First-principles data

According to DFT-LDA, a Pd<sub>3</sub>Au(100) slab [I4/mmm] (7.9 Å thick) has a N(E) within ~0.2 eV of E<sub>F</sub> of 1.707 states/eV per atom.
According to DFT (PBEsol), the (001) surface of Sc2Ge [P4/nmm] (14.8 Å film) has a N(E) within ~0.2 eV of E<sub>F</sub> of 0.689 states/eV per atom.
According to vdW-DF2, a Sr<sub>3</sub>Mg<sub>2</sub>Au<sub>3</sub>Sn(110) slab [Amm2] (8.2 Å thick) has a N(E) within ~0.2 eV of E<sub>F</sub> of 0.504 states/eV per atom.
According to BEEF-vdW, a Ba<sub>3</sub>Ca<sub>4</sub>(101) slab [I4/mmm] (9.2 Å thick) has a N(E) within ~0.2 eV of E<sub>F</sub> of 1.542 states/eV per atom.
According to DFT (PBEsol), a MgSc<sub>2</sub>Ge<sub>2</sub>(100) slab [P4/mbm] (13.9 Å thick) has a N(E) within ~0.2 eV of E<sub>F</sub> of 0.442 states/eV per atom.
According to DFT (PBEsol), a TiIrAl<sub>2</sub>(100) slab [I-4m2] (5.8 Å thick) has a N(E) within ~0.2 eV of E<sub>F</sub> of 0.672 states/eV per atom.
At the PBEsol+SOC level, CoNi2 [P-3m1] shows a N(E) within ~0.2 eV of E<sub>F</sub> of 1.200 states/eV per atom, a highest spin magnetic moment among all atomic sites of 1.674 Bohr magnetons and a maximum absolute m<sub>orb</sub> over all atomic sites of 0.072 Bohr magnetons.
According to rMS-RPBEl, ScHfCuGa [F-43m] has a N(E) within ~0.2 eV of E<sub>F</sub> of 0.981 states/eV per atom, a mean carrier speed at the Fermi energy of 2.036 10⁵ m/s and a highest spin magnetic moment among all atomic sites of 0.000 Bohr magnetons.
According to DFT (PBEsol), Hf<sub>5</sub>Bi<sub>4</sub> [I4/m] has a N(E) within ~0.2 eV of E<sub>F</sub> of 1.006 states/eV per atom, a stiffness matrix element C11 of 73.85 GPa, a stiffness matrix element C12 of 68.70 GPa, a stiffness matrix element C13 of 49.03 GPa, a stiffness matrix element C33 of 102.6 GPa and a stiffness matrix element C44 of 37.74 GPa.
At the r2SCAN+SOC level, an Au<sub>4</sub>InGa<sub>2</sub>(10-11) slab [R-3m] (3.6 Å thick) shows a N(E) within ~0.2 eV of E<sub>F</sub> of 0.295 states/eV per atom.
At the SCAN+rVV10 level, MgCoGe [P4/nmm] shows a N(E) within ~0.2 eV of E<sub>F</sub> of 0.429 states/eV per atom.
According to v2-sregTM, a Nb<sub>2</sub>VC<sub>2</sub>(001) slab [C2/m] (22.1 Å thick) has a N(E) within ~0.2 eV of E<sub>F</sub> of 0.536 states/eV per atom.
According to HSE06 hybrid DFT, a La<sub>2</sub>NiSn<sub>4</sub>(110) slab [Amm2] (4.8 Å thick) has a N(E) within ~0.2 eV of E<sub>F</sub> of 0.428 states/eV per atom.
At the DFT (PBEsol) level, a (100) film of Ag5Al3 (about 9 Å thick ({103} on the underlying tetragonal axes)) shows a N(E) within ~0.2 eV of E<sub>F</sub> of 0.338 states/eV per atom.
At the DFT (PBEsol) level, a VMo<sub>4</sub>GeSi<sub>2</sub>(101) slab [I4/mcm] (8.6 Å thick) shows a N(E) within ~0.2 eV of E<sub>F</sub> of 0.785 states/eV per atom.
According to r2SCAN+D4, an Au<sub>5</sub>Ag<sub>4</sub>(100) slab [I4/mmm] (17.3 Å thick) (remark: doubtful) has a N(E) within ~0.2 eV of E<sub>F</sub> of 0.313 states/eV per atom.